DFT results

HSE06 hybrid DFT run on α-cobalt(II) sulfate finished: calculated least direct gap = 4.86 eV
r2SCAN meta-GGA run on Ta7Nb (I4/mmm) finished: states at Fermi level with spin-orbit coupling = 1.29 per eV per atom, cohesive energy with spin-orbit coupling = 7.37 eV/atom
r²SCAN+rVV10 run on Ca2As2Te (I4/mmm) finished: calculated band gap with spin-orbit coupling = 0.00 eV
r2SCAN meta-GGA run on Au4Ga3Sn (Pmm2) finished: interband ε2 (3 eV) = 8.4, interband ε2 (5 eV) = 4.4